At the r²SCAN level, hafnium zirconium nitride (HfZr4N4) (C2/m, no. 12) shows a calculated density of 8.29 g cm⁻³, an energy relative to competing phases of 27 meV per atom, a cohesion energy of 7.11 eV/atom and a D(EF) of 0.40 per eV per atom.

According to r²SCAN, CuInSnS4 (I-4) has a G of 20 GPa and a tensile modulus of 51 GPa.

According to r2SCAN+rVV10, Mg2SeS (P3m1) has a ΔEf of -1.54 eV/atom.

At the r²SCAN level, the (331) surface plane of intermetallic Ta2MoOs (Fm-3m, no. 225) shows a surface energy per unit area of 3.42 J m-2.

At the r²SCAN level, palladium silver antimonide (Pd6Ag5Sb) (Immm, no. 71) shows a ΔEf of -0.20 eV/atom.

According to r2SCAN+rVV10, the (011) surface plane of yttrium osmium carbide (Y2OsC2) (Pnma, no. 62) has an electron work function of 2.70 eV.

At the r²SCAN level, intermetallic Mn4Al11 (P-1, no. 2) shows a calculated density of 4.02 g cm⁻³, an energy relative to competing phases of 9 meV per atom, a cohesion energy of 3.72 eV/atom and a D(EF) of 0.30 per eV per atom.

At the derived from HSE06, and from the study of self-trapping (r2SCAN, with the carrier's self-interaction removed), with any spin-orbit correction level, barium strontium oxide (BaSr2O3) (P-3m1, no. 164) shows a computed separation of the self-trapped hole level from the CBM (any SOC correction included in the gap) of 2.75 eV.

At the rev-vdW-DF2 level, Y8C3O (R-3m, no. 166) shows a calculated density of 4.87 g cm⁻³, an energy relative to competing phases of 15 meV per atom and a D(EF) of 0.82 per eV per atom.

According to DD-RSH-CAM with spin-orbit coupling, K2Cd2O3 (P21/c) has a computed smallest vertical gap relative to the band gap Eg, both from DD-RSH-CAM of 0.00 eV.

At the r²SCAN level, calcium cobalt zirconium oxide (Ca7CoZr12O32) (Cm, no. 8) shows a volume per atom of 14.1 Å³/atom.

At the r2SCAN, against HSE06's band edges level, the Ni_i defect in strontium magnesium oxide (SrMg2O3) (Immm, no. 71) shows a donor depth below Ec of 2.48 eV and a depth of the deepest CTL from the closest band edge of 2.48 eV.

According to GGA-PBEsol, Ti8GaC4 (I4/m) has a ΔEf of -0.72 eV/atom.

At the r²SCAN level, thallium pyrovanadate (P-3m1, no. 164) shows a calculated density of 7.20 g cm⁻³, an energy relative to competing phases of -17 meV per atom and a cohesion energy of 4.74 eV/atom. In experiments on Tl4V2O7 (phase not stated), the density is 8.21 g/cm³ (292 K).

According to r²SCAN, barium strontium molybdenum oxide (Ba2SrMoO6) (C2/m, no. 12) has a volume per atom of 15.8 Å³/atom.

According to r²SCAN, zirconium aluminum nitride (Zr4AlN2) (Cmcm, no. 63) (face: (1 1 0)) has a (110) surface energy (lowest-energy termination) of 1.91 J m-2.